DFT results

crystal	space group	case	theory	remark	result
interstitial Mo in amorphous Ru70Ta30	-	initial guess: largest voids, structure relaxed, mean across sites	PBEsol on r2SCAN geometries	the same calculation in r2SCAN missed its lab check; a learned potential made the glass; a lower path may be missing; single hops understate the barrier to diffusion	migration barrier of the lowest-energy single hop, relative to its starting site 2.03 eV
HfN	Fm-3m	interstitial F, under 1 bar each of HF and H2, if no compound forms	r2SCAN	not checked against measurements	log10 of the fluorine solubility (atoms per host atom) at 100 °C -43.5; log10 of the fluorine solubility (atoms per host atom) at 400 °C -26.5; log10 of the fluorine solubility (atoms per host atom) at 800 °C -18.5
the reaction IrCl* → Ir* + Cl* on Ir(111) precovered with 16.5 Si per nm²	-	1.03 nm² cell	optB88-vdW//rev-vdW-DF2	the same calculation in rev-vdW-DF2 missed its lab check on clean surfaces' barriers; the surface itself rearranges; the layer rearranges into a lower form than its reference; an adsorbed state may be short-lived; the layer has a lower arrangement that the search missed; the saddle has no imaginary mode on a rigid slab; counts from the reactant's rearranged layer; the top may be too high, as its layer is in a higher form than the reactant's; the layer is metastable	activation energy from the adsorbed reactant 0.67 eV
aqueous half-reaction [V(OH)(H2O)5]²⁺ + e⁻ ⇌ [V(OH)(H2O)5]⁺	-	-	PBE0-D3(BJ)/SMD//B3LYP-D4 with 12 explicit outer waters	the method's mean absolute error on like measurements is 0.19 V	standard electrode potential relative to the standard hydrogen electrode (SHE) -0.42 V
gaseous MgBr	-	name: magnesium monobromide	ωB97M-V without VV10//ωB97X-D3(BJ)	-	electric dipole moment 3.62 D
gas-phase reaction RhO2 → Rh + O2	-	-	r2SCAN-D4//PBE0-D3(BJ)	not checked against measurements; spin-orbit coupling is treated only roughly; a ground state's spin is unsure	reaction enthalpy at 298 K 377.4 kJ/mol
InGaZnO4	P2/m	v_Ga–Al_Ga pair, Ga and Zn ordered in rows, charge -2, spin 1/2, about Cs symmetry, nucleus: O with 1 Al at 1.81 Å and 2 Zn at 1.90 Å, 2.57 Å from the atom with the most spin	r2SCAN on HSE06 geometries	in a test radical the isotropic part was over 25% off the all-electron value	¹⁷O isotropic hyperfine coupling constant -40.1 MHz; ¹⁷O axial hyperfine parameter b with A∥ = a + 2b -33.1 MHz
ion-pair production in the gas phase (e + SnF(OH) → Sn(OH)⁺ + F⁻ + e)	-	-	B2GP-PLYP-D3(BJ)//ωB97X-D3(BJ)	not checked against measurements	thermochemical threshold at 0 K 8.60 eV
hydrolysis of the Si-Si bond in Si(SiH3)3-SiH3 (a cluster model of silicon) in aqueous solution	-	adduct-free direct route in pure H₂O, 3 explicit waters in addition to the reactants	LC-ωPBE-D3(BJ)/SMD//B3LYP-D4	this method missed its lab check	ΔG of the reactant complex vs. separated reactants (25 °C) 21.3 kJ/mol; Gibbs energy change ΔG at 25 °C on going from the separate reactants to the first transition state (in which Si–O forms, Si–Si breaks and H is transferred) 167.7 kJ/mol; ΔG(separated reactants → intermediate) at 25 °C, with the bond cleaved and a new substituent on the central atom 153.9 kJ/mol; free energy of the product complex with respect to the isolated reactants at 25 °C -7.8 kJ/mol
the gas-phase ligand exchange AlCl3 + Zn(C2H5)2 → Al(C2H5)Cl2 + Zn(C2H5)Cl	-	-	PW6B95-D3(BJ)//ωB97X-D3(BJ)	not checked against measurements	enthalpy of reaction at 298 K -27.8 kJ/mol
gas-phase dissociative electron attachment e⁻ + GaMe3(AsH3) → GaMe2(AsH3) + CH3⁻	-	-	ωB97M-V//ωB97X-D3(BJ)	not checked against measurements	thermochemical threshold at 0 K 3.23 eV
ZrN	Fm-3m	Sn on N's site, rich limits set by the pure elements or spontaneous vacancies, ignoring other compounds	r2SCAN	not checked against measurements	solution energy of Sn under Zr-rich conditions, relative to bulk Sn 6.71 eV; solution energy of Sn under N-rich conditions, relative to bulk Sn 8.93 eV